Simulation summary

crystal	symmetry	system	functional	remark	isotropic ⁷⁵As hyperfine coupling a [MHz]	axial ⁷⁵As hyperfine coupling b (A∥ = a + 2b) [MHz]
zinc-blende GaAs	F-43m	gallium-nitrogen pair (GaAs–NAs), charge 0, spin 1, about Cs symmetry, nucleus: As with 4 Ga at 2.45 to 2.52 Å, 3.91 Å from the atom with the most spin, mean of 2 alike	PBEsol on HSE06 geometries	the ground state is unsure; the isotropic part lacks core polarization; in a test radical the isotropic part was over 25% off the all-electron value	17.1	9.64